At the r2SCAN on HSE06 geometries level, C on O's site next to Mg on Hf's site in monoclinic HfO2 [P21/c] (charge -1, spin 1/2, on the O site with 3 Hf at a mean 2.08 Å, about C1 symmetry, nucleus: C with 1 O at 1.39 Å, 2 Hf at 2.21 to 2.47 Å and 1 Mg at 2.34 Å, part of the defect and with the most spin) (remark: this charge is never the stable one) shows a local spin population from Voronoi analysis of 0.646 electrons.